| Crystal | Symmetry | System | Theory | Work function φ [eV] |
|---|---|---|---|---|
| RuWTa₂ | Fm3̄m | (211) facet | r2SCAN | 4.02 |
| AgCu₄Sr | Cmmm | (131) facet | r2SCAN | 3.38 |
| W₇Ti | P4/mmm | (113) facet | r2SCAN | 4.42 |
| Ni₃B | Pnma | (121) facet, spin-paired calculation | r2SCAN+rVV10 | 5.14 |